formula; space group; case; theory; remark; result
aluminum nitride (AlN); -; complex formed by a titanium substitutional on aluminum and a gallium substitutional on aluminum, charge 0, spin 1/2, about C1 symmetry, nucleus: Al with 4 N at 1.88 to 1.90 Å, 3.0 Å from the atom with the most spin; HSE06; the sign means little, as η is near 1; "²⁷Al quadrupolar coupling constant -2.06 MHz; η_EFG 0.98"
α-Al2O3; R-3c; F on O's site next to Zr on Al's site, charge -1, spin 1/2, about C1 symmetry, nucleus: Al with 5 O at 1.81 to 2.06 Å, 2.67 Å from the atom with the most spin; HSE06; -; "²⁷Al quadrupolar coupling constant -9.81 MHz; η_EFG 0.46; N↑ − N↓ in the atom's Voronoi cell 0.073 electrons; spin-up minus spin-down s occupation in the atom's PAW sphere 0.012 electrons; p-orbital spin population in the atom's PAW sphere 0.019 electrons; d contribution to the site's PAW-sphere spin magnetisation 0.008 electrons"